Crystal	Symmetry	Functional	Remark	Result	observed
Cu₂ZnSnSe₄	I4̄2m, no. 121	PBEsol	the same as without the splitting, since it is a metal in PBEsol	highest phonon at Γ with LO-TO splitting 223 cm⁻¹	-
scheelite-type BaMoO4	I41/a	PBE+U	-	highest phonon at Γ with LO-TO splitting 881 cm⁻¹	-
Cs₂HfF₆	P3̄m1, no. 164	HSEsol	-	highest phonon at Γ with LO-TO splitting 592 cm⁻¹	-
xenotime TbPO₄	-	r²SCANh	-	highest phonon at Γ with LO-TO splitting 1201 cm⁻¹	-
La₂Hf₂O₇ pyrochlore	-	B3LYP	-	highest phonon at Γ with LO-TO splitting 746 cm⁻¹	-
perovskite KCoF₃	-	PBE+U	-	highest phonon at Γ with LO-TO splitting 474 cm⁻¹	-
alpha-Na₂IrO₃	-	revTPSS	the same as without the splitting, since it is a metal in revTPSS	highest phonon at Γ with LO-TO splitting 545 cm⁻¹	-
sylvanite (AgAuTe₄)	-	r²SCAN	the same as without the splitting, since it is a metal in r²SCAN	highest phonon at Γ with LO-TO splitting 170 cm⁻¹	-
Li2ZrF6	P-31m	LDA	-	highest phonon at Γ with LO-TO splitting 650 cm⁻¹	-
geikielite (MgTiO₃)	-	LDA	-	highest phonon at Γ with LO-TO splitting 812 cm⁻¹	-
K₄Nb₆O₁₇	Pna2₁, no. 33	PBEsol, harmonic, on the crystal relaxed again in that	-	highest phonon at Γ with LO-TO splitting 922 cm⁻¹	-
rock-salt NaF	Fm-3m	PBE0	-	highest phonon at Γ with LO-TO splitting 410 cm⁻¹; LO phonon at Γ 410 cm⁻¹	zone-centre LO phonon 414 cm⁻¹ (infrared reflectivity oscillator fit)
Rb₂ZrF₆	P3̄m1, no. 164	r²SCAN0	-	highest phonon at Γ with LO-TO splitting 597 cm⁻¹	-
ZrS₃	P2₁/m, no. 11	r²SCANh	-	highest phonon at Γ with LO-TO splitting 555 cm⁻¹	-
WOCl₄	I4, no. 79	PBEsol	-	highest phonon at Γ with LO-TO splitting 884 cm⁻¹	-
wolframite-type MgWO4	P2/c	RPBE	-	highest phonon at Γ with LO-TO splitting 871 cm⁻¹	-
ZnTe	F-43m	BLYP	-	highest phonon at Γ with LO-TO splitting 181 cm⁻¹; LO phonon at Γ 181 cm⁻¹	zone-centre LO phonon 25.5 meV (300 K)
rock-salt EuSe	Fm-3m	r²SCAN+D3	the same as without the splitting, since it is a metal in r²SCAN+D3	highest phonon at Γ with LO-TO splitting 140 cm⁻¹	zone-centre LO phonon 176 cm⁻¹ (cubic, 4.2 K, Raman scattering)
galena (PbS)	Fm3̄m, no. 225	HSE06	-	highest phonon at Γ with LO-TO splitting 227 cm⁻¹; LO phonon at Γ 227 cm⁻¹	zone-centre LO phonon 212 cm⁻¹ (single crystal, 298 K, infrared reflectivity oscillator fit)
CsCl-type CsBr	Pm3̄m, no. 221	r²SCAN+rVV10	-	highest phonon at Γ with LO-TO splitting 115 cm⁻¹; LO phonon at Γ 115 cm⁻¹	zone-centre LO phonon 114 cm⁻¹
Ca₁₂Al₁₄O₃₃	I4̄, no. 82	revPBE+D3	-	highest phonon at Γ with LO-TO splitting 911 cm⁻¹	-
MnWO4	P2/c	revPBE+D3	D3 may have made this false	highest phonon at Γ with LO-TO splitting 800 cm⁻¹	-
ErPO4	I41/amd	r²SCAN0	-	highest phonon at Γ with LO-TO splitting 1236 cm⁻¹	-
brucite (Mg(OH)₂)	-	PBE0	-	highest phonon at Γ with LO-TO splitting 3920 cm⁻¹	-